r2SCAN+rVV10 predicts that GaSiS [R-3m] has a shear modulus G of 28 GPa and a tensile modulus of 69 GPa.

r²SCAN gives BeWN<sub>2</sub> [P6<sub>3</sub>mc] a shear modulus G of 195 GPa and a tensile modulus of 482 GPa.

r²SCAN gives NaOsO<sub>3</sub> [P2<sub>1</sub>/m] a shear modulus G of 71 GPa and a tensile modulus of 178 GPa.

r²SCAN gives NiPd2Te2 [C2] a shear modulus G of 34 GPa and a tensile modulus of 90 GPa.

r²SCAN gives Os4Ir [I4/m] a shear modulus G of 262 GPa and a tensile modulus of 648 GPa.

r2SCAN+rVV10 gives NaCa<sub>11</sub>Sb<sub>6</sub> [P4/nmm] a shear modulus G of 26 GPa and a tensile modulus of 63 GPa.

r²SCAN predicts that MgZnSnO<sub>4</sub> [I-42d] has a shear modulus G of 75 GPa and a tensile modulus of 195 GPa.

r²SCAN predicts that Al2Te3 [P61] has a shear modulus G of 15 GPa and a tensile modulus of 38 GPa.

r²SCAN gives Ag<sub>3</sub>Ge<sub>5</sub>As<sub>4</sub>P<sub>2</sub> [I-42m] a shear modulus G of 33 GPa and a tensile modulus of 86 GPa.

r2SCAN+U gives K3Li6BaMn2O8 [C2/c] a shear modulus G of 24 GPa and a tensile modulus of 64 GPa.

r²SCAN gives Be3GaAlSi6O18 [P-31c] a shear modulus G of 76 GPa and a tensile modulus of 200 GPa.

r2SCAN+rVV10 predicts that SrYGaGeO<sub>6</sub> [Pc] has a shear modulus G of 100 GPa and a tensile modulus of 256 GPa.